First-principles data

## indium gallium zinc oxide (InGaZnO₄) in P2/m, No. 10, silver substituting for gallium, cation-ordered structure, total magnetic moment 1 μB for q = +1 and 0 μB for q = 0
DD-r2SCAN results
remark: such values missed their lab check
emission width at 0 K (electron capture at charge +1): 0.44 eV

## monoclinic hafnium dioxide in P2₁/c, No. 14, zirconium substituting for hafnium complexed with an oxygen monovacancy, on O bonded to 4 Hf at 2.20 Å on average, magnetization 1 μB per cell at charge +1 and 0 μB per cell at charge 0, not the lowest-energy form at charge +1
HISS results
remark: the host also self-traps holes; such values missed their lab check
emission width at 0 K (hole capture at charge 0): 0.50 eV

## sapphire (aluminium oxide), selenium substituting for oxygen, total spin moment of 0 μB in the +6 charge state and 1 μB in the +5 charge state
HSE06 results
remark: it has rearranged away from the named sites; an unsure charge correction; such values missed their lab check
emission width at 0 K (electron capture at charge +6): 0.77 eV

## gallium(III) nitride (GaN), platinum in an interstitial position, total spin moment of 0 μB in the +2 charge state and 1 μB in the +1 charge state
r2SCAN results
remark: such values missed their lab check
emission width at 0 K (electron capture at charge +2): 0.28 eV

## quartz (silicon dioxide) in P3₂21, No. 154, osmium substituting for silicon, total magnetic moment 3 μB for q = -1 and 2 μB for q = -2, metastable configuration at q = -1
HISS results
remark: such values missed their lab check
emission width at 0 K (electron capture at charge -1): 0.52 eV
emission width at 0 K (hole capture at charge -2): 0.54 eV

## zinc-blende SiGe in F-43m, Se on Si's site, an ordered alloy, net spin 1 μB at charge +1 and 0 μB at charge 0
HISS results
remark: such values missed their lab check
emission width at 0 K (electron capture at charge +1): 0.06 eV
emission width at 0 K (hole capture at charge 0): 0.06 eV

## 4H-SiC in P63mc, Cl on C's site next to a vacancy of C, on the quasi-cubic site of C and the quasi-cubic site of C, net spin 0 μB at charge +3 and 1 μB at charge +2, in a metastable form at charge +3
HSE06 results
remark: such values missed their lab check
emission width at 0 K (electron capture at charge +3): 0.40 eV

## CuAu-type In₀.₅Ga₀.₅As, iridium substituting for gallium, total spin moment of 0 μB in the +2 charge state and 1 μB in the +1 charge state
HISS results
remark: such values missed their lab check
emission width at 0 K (electron capture at charge +2): 0.12 eV

## elemental silicon (Si), substitutional selenium complexed with oxygen in an interstitial position, total spin moment of 0 μB in the +2 charge state and 1 μB in the +1 charge state
r2SCAN results
remark: such values missed their lab check
emission width at 0 K (electron capture at charge +2): 0.07 eV
emission width at 0 K (hole capture at charge +1): 0.08 eV

## MgO in Fm-3m, S on O's site, net spin 1 μB at charge +1 and 0 μB at charge 0
HSE06 results
remark: such values missed their lab check
emission width at 0 K (electron capture at charge +1): 0.64 eV

## gallium(III) phosphide (GaP), gold substituting for gallium, total spin moment of 1 μB in the -1 charge state and 0 μB in the -2 charge state
r2SCAN results
remark: such values missed their lab check
emission width at 0 K (electron capture at charge -1): 0.12 eV
emission width at 0 K (hole capture at charge -2): 0.12 eV

## germanium (Ge), substitutional antimony complexed with a monovacancy, total spin moment of 1 μB in the -2 charge state and 0 μB in the -3 charge state
HSE06 results
remark: less sure for a partly filled level; depends on the cell's size; such values missed their lab check
emission width at 0 K (electron capture at charge -2): 0.06 eV
emission width at 0 K (hole capture at charge -3): 0.05 eV

## β-trisilicon tetranitride, germanium substituting for silicon complexed with a nitrogen monovacancy, on N bonded to 3 Si at 1.74 Å on average, magnetization 1 μB per cell at charge -2 and 0 μB per cell at charge -3, not the lowest-energy form at charge -2
HISS results
remark: it has rearranged away from the named sites; such values missed their lab check
emission width at 0 K (electron capture at charge -2): 0.56 eV

## cubic yttrium(III) oxide, oxygen monovacancy, total spin moment of 0 μB in the 0 charge state and 1 μB in the -1 charge state
DD-r2SCAN results
remark: the host also self-traps holes; such values missed their lab check
emission width at 0 K (hole capture at charge -1): 0.48 eV

## diamond (carbon), monovacancy, total spin moment of 1 μB in the +1 charge state and 0 μB in the 0 charge state
DD-r2SCAN results
remark: the spin is unsure; may be a broken-symmetry spin state; such values missed their lab check
emission width at 0 K (electron capture at charge +1): 0.25 eV
emission width at 0 K (hole capture at charge 0): 0.25 eV

## monoclinic zirconium oxide, tellurium substituting for oxygen, on O bonded to 4 Zr at 2.21 Å on average, magnetization 1 μB per cell at charge +3 and 0 μB per cell at charge +2, not the lowest-energy form at charge +2
r2SCAN results
remark: it has rearranged away from the named sites; one charge is never the lowest (negative U); such values missed their lab check
emission width at 0 K (electron capture at charge +3): 0.52 eV